{"compound": "Ta7Mo", "space_group": "R-3m", "method": "MS-B86bl", "DOS near EF (about ±0.2 eV) [states/eV per atom]": 1.104}
{"compound": "Mn2CuAu3", "space_group": "Cmmm", "method": "r²SCAN", "DOS near EF (about ±0.4 eV) [states/eV per atom]": 0.409, "largest local magnetic moment (spin contribution) [μB]": 4.129}
{"compound": "ScSiSe3", "space_group": "P-31m", "method": "SCAN+rVV10", "E_f [eV per atom]": -1.19}
{"compound": "Ti2NbGe2", "space_group": "P4/mbm", "method": "HSE06", "calculated E_gap [eV]": 0.00}
{"compound": "Au2Se", "space_group": "P-3m1", "method": "optPBE-vdW", "DOS near EF (about ±0.2 eV) [states/eV per atom]": 0.584, "average electron speed at the Fermi level [10⁵ m/s]": 7.720, "Voigt–Reuss–Hill shear modulus [GPa]": 19.49, "VRH-averaged elastic modulus E [GPa]": 54.52, "elastic modulus C11 [GPa]": 113.2, "elastic modulus C12 [GPa]": 64.32}
{"compound": "VZrPt2S8", "space_group": "P3m1", "method": "LDA", "remark": "doubtful: it includes the strain energy of another functional's geometry", "E_f [eV per atom]": -0.98}
{"compound": "SrCoNiP2", "space_group": "C2", "method": "MACE-MPA-0 (machine-learned potential)", "E_f [eV per atom]": -0.82}
{"compound": "calcium zirconate", "space_group": "Cmcm", "method": "WC", "conduction-band effective mass [m_e]": 0.63}
{"compound": "CdZrN2", "space_group": "I41/amd", "method": "BEEF-vdW", "hole effective mass (harmonic mean over directions) [m_e]": 0.613, "Voigt–Reuss–Hill shear modulus [GPa]": 77.59, "VRH-averaged elastic modulus E [GPa]": 200.4, "elastic modulus C11 [GPa]": 285.1, "elastic modulus C12 [GPa]": 153.3}
{"compound": "Ag2GeSSe2", "space_group": "Cmc21", "system": "-2.4% biaxial strain in the (001) plane", "method": "r²SCAN", "E_strain [meV/atom]": 7.013, "avg. in-plane stress (+ = tension) [GPa]": -1.889}
{"compound": "TiMnInC", "space_group": "P63mc", "method": "PBEsol", "E_f [eV per atom]": -0.41}
{"compound": "2H-LiTaSe2", "method": "r²SCAN", "volume per atom [Å³/atom]": 18.1}
{"compound": "LaCoPb", "space_group": "P4/nmm", "method": "r²SCAN", "remark": "doubtful", "volume per atom [Å³/atom]": 26.0}
{"compound": "Ti2NbNi3Cu3Al3", "space_group": "Imm2", "method": "HSE06", "volume per atom [Å³/atom]": 13.1}
{"compound": "CoAg7", "space_group": "I4/mmm", "method": "MACE-MPA-0 (machine-learned potential)", "volume per atom [Å³/atom]": 17.3}
{"compound": "CrAuTe4", "space_group": "P2/m", "method": "r²SCAN", "magnetic moment per atom [Bohr magnetons per atom]": 0.00}